{"compound": "gallium zinc oxide (amorphous, 5 Ga per 1 Zn)", "system": "Ga atom (bonded to 4 O at 1.82 to 1.87 Å) (the higher in coupling of 2 such), quenched sample no. 8, free of defects", "method": "r2SCAN", "remark": "such values missed their lab check; a learned potential made the glass", "⁷¹Ga NMR quadrupolar coupling parameter C_Q [MHz]": 10.8, "quadrupolar asymmetry parameter ηQ": 0.83}